{"compound": "rhombohedral ZrTa₂SiC₄", "space_group": "R3m, rhombohedral", "method": "vdW-DF-cx", "electronic density of states near the Fermi level (within about 0.2 eV) [states/eV per atom]": 0.206}
{"compound": "NaZr2Cl6", "space_group": "P-31m", "method": "PBEsol+SOC", "electronic density of states near the Fermi level (within about 0.2 eV) [states/eV per atom]": 0.949}
{"compound": "tetragonal CaIn₂Sb", "space_group": "P4/mmm, tetragonal", "system": "at 1.5 GPa", "method": "hybrid DFT (HSE06)", "electronic density of states near the Fermi level (within about 0.2 eV) [states/eV per atom]": 0.420, "⟨v_F⟩ [10⁵ m/s]": 7.364}
{"compound": "rhombohedral Co₃Ga₂In₂", "space_group": "R-3m, rhombohedral", "method": "DFT (PBEsol)", "electronic density of states near the Fermi level (within about 0.2 eV) [states/eV per atom]": 0.849}
{"compound": "orthorhombic Hf₃ZrSb₄O₂", "space_group": "Amm2, orthorhombic", "method": "DFT (r2SCAN)", "electronic density of states near the Fermi level (within about 0.2 eV) [states/eV per atom]": 0.141}
{"compound": "Rh3NiAl6", "space_group": "Amm2", "system": "at 8 GPa", "method": "r2SCAN+rVV10", "electronic density of states near the Fermi level (within about 0.2 eV) [states/eV per atom]": 0.418}
{"compound": "orthorhombic Hf₄C₃S", "space_group": "Cmmm, orthorhombic", "method": "rSCAN", "electronic density of states near the Fermi level (within about 0.2 eV) [states/eV per atom]": 0.219}
{"compound": "tetragonal CoPd₂Zn", "space_group": "P4mm, tetragonal", "method": "BLYP", "electronic density of states near the Fermi level (within about 0.2 eV) [states/eV per atom]": 0.785, "⟨v_F⟩ [10⁵ m/s]": 3.113, "DOS spin polarization near E_F [%]": -52.52, "highest spin moment of any atom [μ_B]": 1.541}
{"compound": "tetragonal Pb₄Rh₂Au₂CN", "space_group": "I4/mmm, tetragonal", "method": "DFT (r2SCAN)", "remark": "doubtful", "electronic density of states near the Fermi level (within about 0.2 eV) [states/eV per atom]": 0.356}
{"compound": "Pt3Ni3Cd2", "space_group": "Pmmm", "method": "hybrid DFT (HSE06)", "electronic density of states near the Fermi level (within about 0.2 eV) [states/eV per atom]": 0.263, "DOS spin polarization near E_F [%]": -17.55, "highest spin moment of any atom [μ_B]": 0.968}
{"compound": "Fe2PtPd3Ir2", "space_group": "Pmmm", "method": "vdW-DF-C09", "electronic density of states near the Fermi level (within about 0.2 eV) [states/eV per atom]": 1.067, "DOS spin polarization near E_F [%]": -8.87, "highest spin moment of any atom [μ_B]": 3.097}
{"compound": "monoclinic VReSe₃Te", "space_group": "Pm, monoclinic", "system": "(001) in-plane biaxial strain of -3%", "method": "rev-vdW-DF2", "electronic density of states near the Fermi level (within about 0.2 eV) [states/eV per atom]": 0.408, "ΔE vs. the undeformed cell [meV atom⁻¹]": 20.55, "average in-plane stress (σ_xx + σ_yy)/2 (tensile > 0) [GPa]": -5.286}